Computed values

Compound & Space group & Theory & Result \\
\hline
manganese indium gallium oxide (MnIn2GaO6) & P1 & r²SCAN+U & mean Bader basin volume V_Bader of Mn 8.1 Å3; mean Bader basin volume V_Bader of In 11.9 Å3; mean Bader basin volume V_Bader of Ga 7.2 Å3; mean Bader basin volume V_Bader of O 12.2 Å3 \\
ScHfPt & Pnma & DFT (r2SCAN) & mean Bader basin volume V_Bader of Sc 12.0 Å3; mean Bader basin volume V_Bader of Hf 15.6 Å3; mean Bader basin volume V_Bader of Pt 33.8 Å3 \\
intermetallic TiCu5Sn2 & P4/mmm & DFT (r2SCAN) & mean Bader basin volume V_Bader of Ti 11.0 Å3; mean Bader basin volume V_Bader of Cu 13.5 Å3; mean Bader basin volume V_Bader of Sn 19.1 Å3 \\
intermetallic ScNiGa3 & Pnma & DFT (r2SCAN) & mean Bader basin volume V_Bader of Sc 12.2 Å3; mean Bader basin volume V_Bader of Ni 14.4 Å3; mean Bader basin volume V_Bader of Ga 17.6 Å3 \\
intermetallic Ba3Pt & Cmmm & r²SCAN+rVV10 & mean Bader basin volume V_Bader of Ba 51.5 Å3; mean Bader basin volume V_Bader of Pt 45.7 Å3 \\
intermetallic Sc2RhPt & Fm-3m & DFT (r2SCAN) & mean Bader basin volume V_Bader of Sc 10.1 Å3; mean Bader basin volume V_Bader of Rh 22.6 Å3; mean Bader basin volume V_Bader of Pt 25.8 Å3 \\
intermetallic Ni3Ga4 & Ia-3d & DFT (r2SCAN) & mean Bader basin volume V_Bader of Ni 12.4 Å3; mean Bader basin volume V_Bader of Ga 13.5 Å3 \\
CaCu2GaGe & Imm2 & DFT (r2SCAN) & mean Bader basin volume V_Bader of Ca 13.6 Å3; mean Bader basin volume V_Bader of Cu 16.7 Å3; mean Bader basin volume V_Bader of Ga 17.4 Å3; mean Bader basin volume V_Bader of Ge 22.3 Å3 \\
Y3ONSe2 & C2/m & DFT (r2SCAN) & mean Bader basin volume V_Bader of Y 14.5 Å3; mean Bader basin volume V_Bader of O 14.6 Å3; mean Bader basin volume V_Bader of N 19.0 Å3; mean Bader basin volume V_Bader of Se 34.2 Å3 \\
sodium palladium platinum oxide (Na2PdPtO4) & P2/m & DFT (r2SCAN) & mean Bader basin volume V_Bader of Na 8.0 Å3; mean Bader basin volume V_Bader of Pd 17.6 Å3; mean Bader basin volume V_Bader of Pt 12.6 Å3; mean Bader basin volume V_Bader of O 12.4 Å3 \\
intermetallic YPt4In & F-43m & DFT (r2SCAN) & mean Bader basin volume V_Bader of Y 14.2 Å3; mean Bader basin volume V_Bader of Pt 19.3 Å3; mean Bader basin volume V_Bader of In 18.0 Å3 \\
cesium titanium fluoride (Cs2TiF6) & P-3m1 & DFT (r2SCAN) & mean Bader basin volume V_Bader of Cs 33.2 Å3; mean Bader basin volume V_Bader of Ti 6.5 Å3; mean Bader basin volume V_Bader of F 15.5 Å3 \\
beta-AlYbB4 & - & DFT (r2SCAN) & mean Bader basin volume V_Bader of Yb 12.8 Å3; mean Bader basin volume V_Bader of Al 4.5 Å3; mean Bader basin volume V_Bader of B 10.5 Å3 \\
V2OF5 & P1 & r²SCAN+U & mean Bader basin volume V_Bader of V 7.3 Å3; mean Bader basin volume V_Bader of O 14.9 Å3; mean Bader basin volume V_Bader of F 14.1 Å3 \\
AgZn4Ga & C2/c & DFT (r2SCAN) & mean Bader basin volume V_Bader of Ag 18.5 Å3; mean Bader basin volume V_Bader of Zn 15.0 Å3; mean Bader basin volume V_Bader of Ga 16.7 Å3 \\
BiClF2 & Cmcm & r²SCAN+rVV10 & mean Bader basin volume V_Bader of Bi 16.3 Å3; mean Bader basin volume V_Bader of Cl 26.1 Å3; mean Bader basin volume V_Bader of F 12.7 Å3 \\
Ba5PdAg2O & Cmc21 & DFT (r2SCAN) & mean Bader basin volume V_Bader of Ba 34.3 Å3; mean Bader basin volume V_Bader of Pd 42.7 Å3; mean Bader basin volume V_Bader of Ag 49.5 Å3; mean Bader basin volume V_Bader of O 19.3 Å3 \\
TiMn2Al5 & I4/mmm & DFT (r2SCAN) & mean Bader basin volume V_Bader of Ti 12.2 Å3; mean Bader basin volume V_Bader of Mn 16.0 Å3; mean Bader basin volume V_Bader of Al 14.4 Å3 \\
NiNb2Se4S2 & C2/m & r²SCAN+rVV10 & mean Bader basin volume V_Bader of Ni 13.2 Å3; mean Bader basin volume V_Bader of Nb 12.5 Å3; mean Bader basin volume V_Bader of Se 25.6 Å3; mean Bader basin volume V_Bader of S 24.4 Å3 \\
palladium gallium germanide (PdGa6Ge2) & P-62m & DFT (r2SCAN) & mean Bader basin volume V_Bader of Pd 19.4 Å3; mean Bader basin volume V_Bader of Ga 16.4 Å3; mean Bader basin volume V_Bader of Ge 20.7 Å3 \\
Ca3BN2I3 & R32 & r²SCAN+rVV10 & mean Bader basin volume V_Bader of Ca 14.1 Å3; mean Bader basin volume V_Bader of B 3.5 Å3; mean Bader basin volume V_Bader of N 21.6 Å3; mean Bader basin volume V_Bader of I 51.6 Å3 \\
AuSnNb2S4 & P-3m1 & DFT (r2SCAN) & mean Bader basin volume V_Bader of Au 23.3 Å3; mean Bader basin volume V_Bader of Sn 27.6 Å3; mean Bader basin volume V_Bader of Nb 13.1 Å3; mean Bader basin volume V_Bader of S 20.7 Å3 \\
C6H12N2O6P2Zn2 & P2_1/c & r²SCAN+rVV10 & mean Bader basin volume V_Bader of N 8.6 Å3; mean Bader basin volume V_Bader of H 5.7 Å3; mean Bader basin volume V_Bader of Zn 11.1 Å3; mean Bader basin volume V_Bader of C 8.2 Å3; mean Bader basin volume V_Bader of P 3.4 Å3; mean Bader basin volume V_Bader of O 17.3 Å3 \\
lanthanum nickel silicide (La3NiSi2) & Pnma & DFT (r2SCAN) & mean Bader basin volume V_Bader of La 25.2 Å3; mean Bader basin volume V_Bader of Ni 18.6 Å3; mean Bader basin volume V_Bader of Si 29.9 Å3 \\